According to r2SCAN+rVV10, the band of the antisymmetric B-H stretch of BH2 bonded to two Ge (one mode per cell) at the reacting site after the step B2H6(g) → BH3* + BH3(g) (at the two atoms of one dimer (bare Ge and bare Ge)) on otherwise H-covered Si(001)-2×1, with its top layer of Ge (2.4 nm² cell) (remark: not checked against measurements; this method's intensities are noisy on Si and Ge, and weak ones by twofold or more; the product may have lower forms) has an infrared intensity (per cell, field normal to the surface) of 0.0 km/mol.